| formula | space group | theory | modulus of rigidity [GPa] | modulus of elasticity [GPa] |
|---|---|---|---|---|
| strontium platinum oxide Sr4PtO6 | R-3c | DFT-r2SCAN | 55 | 140 |
| Ca2Rh12Sn7 | P-6 | DFT-r2SCAN | 22 | 64 |
| Ba8Sr23LuO32 | P4/mmm | DFT-r2SCAN | 51 | 129 |
| URu2Zn | P4/mmm | DFT-r2SCAN | 65 | 176 |
| lead telluride PbTe2 | I4/mcm | r2SCAN+rVV10 | 18 | 46 |
| zirconium tin selenide ZrSnSe4 | Imm2 | r2SCAN+rVV10 | 15 | 38 |
| olivine-type Mg2GeSe4 | - | DFT-r2SCAN | 25 | 65 |
| Hf2Ti3Si4 | P41212 | DFT-r2SCAN | 110 | 268 |
| lanthanum telluride La2Te | R-3m | r2SCAN+rVV10 | 13 | 35 |
| thulium nickel arsenide TmNi3As2 | Pmmn | r2SCAN+rVV10 | 63 | 166 |
| Ti5SiSb2 | I4/mcm | r2SCAN+rVV10 | 75 | 190 |
| BaRh2Sn2 | I4/mmm | DFT-PBEsol | 36 | 93 |